First-principles data

a short-circuited Mo(110)/HfO2(001)/Mo(110) capacitor with a polar Pca2_1 film (6 cation planes thick, bcc Mo strained to fit the film, abrupt single-domain model, polarization counted from cubic fluorite, planes counted from the interface that the polarization points away from) was studied in r2SCAN+rVV10 (remark: not checked against measurements), where its Fermi-level density of states of cation layer 1 equals 0.096 per eV per cation, its Fermi-level density of states of cation layer 2 equals 0.0054 per eV per cation, its Fermi-level density of states of cation layer 3 equals 0.00033 per eV per cation, its Fermi-level density of states of cation layer 4 equals 0.00069 per eV per cation, its Fermi-level density of states of cation layer 5 equals 0.0079 per eV per cation and its Fermi-level density of states of cation layer 6 equals 0.19 per eV per cation. an MFM capacitor of P4mm-phase BaTiO3 (001) with its O-terminated RuO2(110) top and bottom electrodes shorted (11 cation planes thick, ending in BaO, rutile RuO2 strained to fit the film, single domain, planes counted from the interface that the polarization points away from) was studied in r2SCAN+rVV10 (remark: not checked against measurements; an interface reacted), where its Fermi-level density of states of cation layer 1 equals 0.025 per eV per cation, its Fermi-level density of states of cation layer 2 equals 0.0035 per eV per cation, its Fermi-level density of states of cation layer 3 equals 0.00015 per eV per cation, its Fermi-level density of states of cation layer 4 equals 0.00012 per eV per cation, its Fermi-level density of states of cation layer 5 equals 2.7e-06 per eV per cation and its Fermi-level density of states of cation layer 6 equals 1.6e-05 per eV per cation. a shorted capacitor of polar (Pca21) Hf0.5Zr0.5O2 (111) between Ru(0001) electrodes (6 cation planes thick, ordered alloy, hcp Ru strained to fit the film, abrupt single-domain model, polarization counted from cubic fluorite, with 1 O added for each outermost cation at its top interface, polarized away from the top interface, planes counted from the interface that the polarization points away from) was studied in r2SCAN+rVV10 (remark: not checked against measurements), where its Fermi-level density of states of cation layer 1 equals 0.0065 per eV per cation, its Fermi-level density of states of cation layer 2 equals 0.00034 per eV per cation, its Fermi-level density of states of cation layer 3 equals 2.7e-05 per eV per cation, its Fermi-level density of states of cation layer 4 equals 0.00026 per eV per cation, its Fermi-level density of states of cation layer 5 equals 0.0049 per eV per cation and its Fermi-level density of states of cation layer 6 equals 0.10 per eV per cation. Within r2SCAN+rVV10, a short-circuited Pt(111)/wurtzite Al0.67Sc0.33N(0001)/Pt(111) capacitor (8 cation planes thick, ordered alloy with zigzag chains of the rarer cation, fcc Pt strained to fit the film, single domain, with 1 N added for each outermost cation at its top interface, polarized away from the top interface, planes counted from the interface that the polarization points away from) (remark: not checked against measurements; an interface reacted) is found to have a Fermi-level density of states of cation layer 1 of 0.018 per eV per cation, a Fermi-level density of states of cation layer 2 of 0.0011 per eV per cation, a Fermi-level density of states of cation layer 3 of 0.00019 per eV per cation, a Fermi-level density of states of cation layer 4 of 5.6e-05 per eV per cation, a Fermi-level density of states of cation layer 5 of 0.00041 per eV per cation and a Fermi-level density of states of cation layer 6 of 0.00090 per eV per cation. Within r2SCAN+rVV10, a shorted capacitor of wurtzite Al0.67Sc0.33N (0001) on Ti-ended TiN(111) and under Ru(0001) (8 cation planes thick, ordered alloy with zigzag chains of the rarer cation, rock-salt TiN and hcp Ru strained to fit the film, abrupt single-domain model, polarized away from the top interface, planes counted from the interface that the polarization points away from) (remark: not checked against measurements; the bottom electrode is strained by up to 5.6%) is found to have a Fermi-level density of states of cation layer 1 of 0.023 per eV per cation, a Fermi-level density of states of cation layer 2 of 0.0022 per eV per cation, a Fermi-level density of states of cation layer 3 of 0.00033 per eV per cation, a Fermi-level density of states of cation layer 4 of 7.4e-05 per eV per cation, a Fermi-level density of states of cation layer 5 of 0.00025 per eV per cation and a Fermi-level density of states of cation layer 6 of 0.0010 per eV per cation. Within r2SCAN+rVV10, ferroelectric orthorhombic (Pca2_1) ZrO2(001) sandwiched between short-circuited Si-terminated CoSi2(001) electrodes (8 cation planes thick, fluorite-type CoSi2 strained to fit the film, abrupt single-domain model, polarization counted from cubic fluorite, planes counted from the interface that the polarization points away from) (remark: not checked against measurements) is found to have a Fermi-level density of states of cation layer 1 of 0.046 per eV per cation, a Fermi-level density of states of cation layer 2 of 0.0058 per eV per cation, a Fermi-level density of states of cation layer 3 of 0.00024 per eV per cation, a Fermi-level density of states of cation layer 4 of 1.6e-05 per eV per cation, a Fermi-level density of states of cation layer 5 of 2.4e-05 per eV per cation and a Fermi-level density of states of cation layer 6 of 0.00028 per eV per cation. Within r2SCAN+rVV10, a short-circuited Cu(001)/wurtzite AlN(0001)/Cu(001) capacitor (8 cation planes thick, fcc Cu strained to fit the film, abrupt single-domain model, planes counted from the interface that the polarization points away from) (remark: not checked against measurements; the electrode is strained by up to 6.4%) is found to have a Fermi-level density of states of cation layer 1 of 0.0031 per eV per cation, a Fermi-level density of states of cation layer 2 of 0.00092 per eV per cation, a Fermi-level density of states of cation layer 3 of 8.5e-05 per eV per cation, a Fermi-level density of states of cation layer 4 of 2.9e-05 per eV per cation, a Fermi-level density of states of cation layer 5 of 9.6e-05 per eV per cation and a Fermi-level density of states of cation layer 6 of 0.00043 per eV per cation. Within r2SCAN+rVV10, a shorted capacitor of polar (Pca21) HfO2 (001) between LaO-ended LaNiO3(001) electrodes (8 cation planes thick, cubic perovskite LaNiO3 strained to fit the film, abrupt single-domain model, polarization counted from cubic fluorite, planes counted from the interface that the polarization points away from) (remark: not checked against measurements; the electrode is strained by up to 6.6%; an electrode reconstructed) is found to have a Fermi-level density of states of cation layer 1 of 0.0048 per eV per cation, a Fermi-level density of states of cation layer 2 of 0.00036 per eV per cation, a Fermi-level density of states of cation layer 3 of 2.3e-05 per eV per cation, a Fermi-level density of states of cation layer 4 of 1.9e-06 per eV per cation, a Fermi-level density of states of cation layer 5 of 4.5e-07 per eV per cation and a Fermi-level density of states of cation layer 6 of 5.1e-06 per eV per cation.